{"formula": "monoclinic zirconium(IV) oxide", "case": "oxygen monovacancy paired with oxygen-site chlorine, charge +2, spin 1/2, on the O site with 3 Zr at a mean 2.09 Å and the O site with 3 Zr at a mean 2.09 Å, about C1 symmetry, nucleus: Zr with 5 O at 2.02 to 2.14 Å and 1 Cl at 2.43 Å, 3.61 Å from the atom with the most spin", "xc": "HSE06 hybrid DFT", "remark": "hardly checked against measurements for such a metal; much of the isotropic part may be the PAW potential's error; the isotropic part is numerically unsure by about 3 MHz; the orbital term is left out, and may be large; the isotropic part lacks core polarization", "zirconium-91 principal hyperfine coupling (smallest in magnitude) [MHz]": 0.65, "⁹¹Zr principal hyperfine coupling constant of intermediate magnitude [MHz]": 6.56, "zirconium-91 principal hyperfine coupling (largest in magnitude) [MHz]": -16.2}